- freestanding (101)-oriented tetragonal Hf0.5Zr0.5O2 (P42/nmc) thin film with a thickness of 2 cation layers, indexed with a = 3.6 Å, b = 3.6 Å, c = 5.2 Å, alternating Hf/Zr layers, no adsorbates: one-shot HSE06 on r²SCAN+rVV10 orbitals and geometries (remark: this method missed its lab check; the k-mesh can miss a band edge) IE from the bulk valence band edge (higher-E_vac face) 8.41 eV, ionisation energy from the bulk band edge (face with the lower vacuum level) 8.37 eV
- methylated amorphous SiO2 as a model for SiOCH, with 2.8 Si–CH3 nm⁻² and 1.4 OH nm⁻², trichloro(cyclopentadienyl)hafnium adsorbed, at a gas pressure of 10 Pa, in a 1.45 nm² simulation cell: transition-state theory on r²SCAN+rVV10 (remark: not checked against measurements; one patch of a glass that a learned potential made; the slab may have a lower form) log10(equilibrium coverage) of the molecularly adsorbed species at 250 °C, as a fraction of sites and with reactions neglected -8.0
- polar orthorhombic (Pca21) ZrO2 with Si on 6.25% of the cation sites, (001) film at -3% biaxial strain, one quasi-random Zr30Si2O64 cell, uniform polarization reversal with oxygen crossing the cation planes, through Pbcm: GGA-PBEsol (remark: not checked against measurements) barrier height for polarization switching 118.2 meV per formula unit, energy of the switched state relative to the initial state, with the dopant sites unchanged 0.4 meV per formula unit, Ps along c (ΔP/2) 70.7 μC/cm2
- the reaction AlClI* → AlCl* + I* on Al/Sc-terminated Al3Sc(111): RPBE//rev-vdW-DF2 (remark: this method puts whole depositions too far uphill) reaction energy with each species adsorbed separately -0.26 eV
- amorphous In-Ga-Zn-O (In:Ga:Zn = 1:3:2), O atom (bonded to 1 In, 1 Ga and 1 Zn; 2.77 Å from the defect) at an O vacancy holding two H (charge +2; as one H on metal and a hydroxyl; the missing O was bonded to 2 Ga and 1 Zn; nearest metals Ga at 1.7 Å, Zn at 1.9 Å, Ga at 2.5 Å, Ga at 3.1 Å and In at 3.5 Å): LAK on r²SCAN geometries (remark: such values missed their lab check; a learned potential made the glass) ¹⁷O QCC (C_Q) 3.45 MHz
- GaAs, W(Ga) defect, best-case growth conditions for incorporation, μ_W = 0 eV and μ_Ga = -0.75 eV with the elemental standard states as zero: r²SCAN with HSE06 band edges (remark: not checked against measurements) defect formation energy at the valence band maximum (q = +3) 2.94 eV, defect formation energy at the valence band maximum (q = +2) 2.32 eV, defect formation energy at the valence band maximum (q = +1) 1.95 eV, defect formation energy at the valence band maximum (q = 0) 2.84 eV, defect formation energy at the valence band maximum (q = -1) 4.07 eV, midgap formation energy 2.62 eV
- transition state for HfCl4 + SiF(OSiH3)3 → HfCl3F + SiCl(OSiH3)3 in the gas phase, singlet path; second reactant: a molecular model of a fluoride; surface modeled: silica: ωB97X-D3(BJ) (remark: another of the model's groups binds in the highest saddle, which may lie too low) r(Si–Cl) for the bond being formed 2.37 angstrom, MBO of the forming Si–Cl bond 0.59
- reaction Ir(cod)(Cp)* + H* → Ir(cod)* + CpH* on Ir(111), cod: 1,5-cyclooctadiene: harmonic transition-state theory on RPBE//rev-vdW-DF2 (remark: the path may rise further; only an estimate, as no saddle converged) log10(kf/s⁻¹) at 200 °C, per site at unit coverages -1.5, log10(kf/s⁻¹) at 300 °C, per site at unit coverages 1.0, log10(kf/s⁻¹) at 400 °C, per site at unit coverages 2.8, log10 of the site-normalized backward rate constant in s⁻¹ at unit coverages, 300 °C -14.0
- (-111)-oriented monoclinic HfO2 after surface hydroxylation (2.3 × 10¹⁴ terminal and 2.3 × 10¹⁴ bridging OH groups/cm²), surface Hf atom (bonded to 6 O, and to I of the adsorbate; 1.9 Å below the adsorbate-free surface's top heavy atom; one of 2 alike) beside the adsorbed product of the step O-H* + HfI4 → O-HfI3* + HI, surface concentration Γ = 0.76 nm⁻²: r²SCAN on r²SCAN+rVV10 geometries (remark: the product may have lower forms) initial-state Bader charge of Hf (no core hole) 2.62 e, Hf Bader charge (core-hole state, incl. hole charge) 2.72 e, spread of the Hf 4f7/2 initial-state shifts across like atoms (highest minus lowest) 0.21 eV
- melt-quenched amorphous InGaZnO4 (quench rate 3 K/ps), Ga atom (bonded to 4 O; to 5 O without the defect; 2.73 Å from the defect) at interstitial H (charge -1; as H on metal; nearest metals In at 1.7 Å, Zn at 2.5 Å, Ga at 2.7 Å, Ga at 2.7 Å and Ga at 3.6 Å): HSE06 on r²SCAN geometries (remark: such values missed their lab check; a learned potential made the glass; usually not the lowest form at this charge; includes a lasting rearrangement of the glass; the sign means little, as η is near 1) ⁷¹Ga quadrupolar coupling constant C_Q -11.8 MHz
- TiN(100), initially unterminated, after 11.2 N/nm² were exchanged for 2 O each, 0.71 nm² surface cell: RPBE//r²SCAN+rVV10 (remark: a rebuilt layer, which a real surface needn't reach) surface work function 3.54 eV, ΔWF vs. unmodified surface 0.91 eV
- beta-Si3N4, S(N) defect, charge -2, spin 1/2, on the N site with 3 Si at a mean 1.74 Å, about C1 symmetry, nucleus: Si with 4 N at 1.71 to 1.75 Å, 3.04 Å from the atom with the most spin: HSE (remark: this charge is never the stable one; the isotropic part lacks core polarization) ²⁹Si a_iso -62.7 MHz, anisotropic HF interaction constant b for ²⁹Si (defined by A∥ = a + 2b) -3.26 MHz
- H⁺ release from aqueous [InF2(H2O)4]⁺ to form dissolved [InF2(OH)(H2O)3]: LC-ωPBE-D3(BJ)/SMD//B3LYP-D4 with no outer waters and a literature proton hydration energy (remark: the same calculation in ωB97M-V/SMD missed its lab check; the method's mean absolute error on like measurements is 4.1 log units; a structure keeps a stray imaginary mode) pKa value at 25 °C 5.3
- IrAl (space group Pm-3m), free-standing 1.33 nm diameter [111] nanowire, 54 atoms per repeat, as Al27Ir27: RPBE on rescaled r²SCAN geometries (remark: functionals differ widely on its moments; its moments gain little, and may vanish with more k-points) largest atomic moment, m_max 0.00 μ_B
- bare Si(100) p(2×2) surface with tilted dimers, Hf atom (bonded to 3 N and 5 C, and to Si of the surface) of intact adsorbed HfCp(NMe2)3, surface concentration Γ = 0.85 nm⁻²: PBEsol ΔSCF on r²SCAN+rVV10 geometries (remark: not checked against measurements; partly dissociated, with a bond stretched by over 18%; less sure, as electrons probably drifted into a level that the hole pulls down; less sure for a transition metal in a compound) ΔBE(Hf 4f7/2) relative to Hf bonded to 3 N and 5 C in HfCp(NMe2)3(g) 1.07 eV
- an isolated pair of neutral P and Ti atoms, lowest electronic state found, the interaction energy over the bare nuclei's repulsion: scalar-relativistic r²SCAN (remark: not checked against measurements) screening function of the repulsive pair potential at 0.45 Å 0.0930, screening function of the repulsive pair potential at 0.5 Å 0.0773, screening function of the repulsive pair potential at 0.6 Å 0.0557, screening function of the repulsive pair potential at 0.7 Å 0.0419
- gas-phase dissociation SbMe2(NCO) → SbMe(NCO) + CH3: r²SCAN-D4//ωB97X-D3(BJ) (remark: not checked against measurements) 0 K bond dissociation energy 2.31 eV
- dissociative electron capture by gaseous TeCl3 to give TeCl2⁻ and atomic chlorine: CCSD(T)//ωB97X-D3(BJ) (remark: not checked against measurements) thermodynamic threshold (T = 0 K) -1.13 eV
- amorphous Al2O3 layer between (001)-oriented TiN electrodes with an additional 5.2 oxygen atoms per square nanometre, Ti atom (bonded to 1 O at 1.80 Å and 5 N at 2.08 to 2.27 Å; in the electrode's outer plane) in a stack: r²SCAN (remark: one small model of the interface; the stack has a lower, rebuilt form) ground-state atoms-in-molecules (AIM) charge on Ti 2.07 e
- HCOOH* → HCOO* + H* on Mo(110) precovered with 10.7 F/nm², surface cell area 1.12 nm²: r²SCAN+rVV10//rev-vdW-DF2 (remark: the same calculation in rev-vdW-DF2 missed its lab check on clean surfaces' barriers; the layer has a lower arrangement that the search missed; the barrier may be too high, as the path starts above the reactants' lowest state) ETS(covered) − ETS(clean), both relative to the gas phase 0.57 eV
- amorphous WO3 with 4.1 × 10¹⁴ OH/cm² (model of W native oxide), acetic acid adsorbed, 1.46 nm² supercell: r²SCAN+rVV10 (remark: one patch of a glass that a learned potential made) adsorption-induced dipole moment per cell, positive if its positive end points away from the surface 0.27 e Å, ΔZPE for adsorption 0.05 eV, adsorption entropy ΔS_ads at 250 °C and 1 bar, harmonic approximation -181 J/(mol K)
- Cu at an Ta site in a-Ta4N5, site-averaged: r²SCAN (remark: a learned potential made the glass) net Bader charge of Cu 0.43 e, volume assigned to copper by Bader partitioning of the charge density 12.5 Å3, Cu magmom 0.0 μ_B, NN distance around Cu 1.97 angstrom
- Zn solute at the (11-22)[1-100] STGB in hcp Ru, sitting substitutionally on Ru positions, solute excess counted as 4.23 solute atoms per nm²: PBEsol + Landauer transport (remark: the same calculation in r2SCAN missed its lab check on pure metals' clean boundaries; may not be converged) increase in resistance-area product over the clean boundary 0.235 fΩ m², area-specific resistance 0.628 fΩ m², average reflection probability R 51.2 %, Landauer conductance per unit area 0.8150 ×10¹⁵ S/m²
- CH2CHCHC on Al-terminated gamma-TiAl(110): RPBE//rev-vdW-DF2 (remark: the same calculation in rev-vdW-DF2 missed its lab check) formation energy referenced to gas-phase CH4 and H2 5.13 eV